Calculated properties

Compound; Space group; Method; Result
Ce8CoS17; C2/m; r2SCAN; "shortest Co–S distance 2.25 Å; shortest Ce–S distance 2.75 Å"
Pd2Se3; R-3c; r2SCAN; shortest Pd–Se distance 2.54 Å
Li2MnS4Si; I-4; r2SCAN; "shortest Si–S distance 2.13 Å; shortest Li–S distance 2.41 Å; shortest Mn–S distance 2.41 Å"
RbOsCl2F6; Pmmn; r2SCAN+rVV10; "shortest Os–F distance 1.86 Å; closest Cl–Cl contact distance 2.00 Å; shortest Rb–F distance 2.68 Å"
Au3CuGaZn; P21/m; r2SCAN; "closest Cu–Cu contact distance 2.57 Å; shortest Au–Ga distance 2.63 Å; shortest Au–Zn distance 2.65 Å"
Ti4IrBi2; I4/mcm; r2SCAN; "closest Ir–Ir contact distance 2.56 Å; shortest Ti–Ir distance 2.64 Å; shortest Ti–Bi distance 2.91 Å"
B4EuGa3O12; C2; r2SCAN; "shortest B–O distance 1.36 Å; shortest Ga–O distance 1.91 Å; shortest Eu–O distance 2.33 Å"
Tl3OsF8; P63mc; r2SCAN; "shortest Os–F distance 1.89 Å; shortest Tl–F distance 2.51 Å"
AgAs2O6; C2/c; r2SCAN; "shortest As–O distance 1.64 Å; shortest Ag–O distance 2.12 Å"
AuGe4Pt3Y2; P-4m2; r2SCAN; "shortest Pt–Ge distance 2.41 Å; shortest Au–Ge distance 2.57 Å; shortest Y–Ge distance 3.25 Å"
Cs6YTe4; P63mc; r2SCAN+rVV10; "shortest Y–Te distance 2.93 Å; shortest Cs–Te distance 3.83 Å"
Au3Bi2In2; C2/m; r2SCAN+rVV10; "closest Au–Au contact distance 2.81 Å; shortest Au–In distance 2.81 Å; shortest Au–Bi distance 2.85 Å"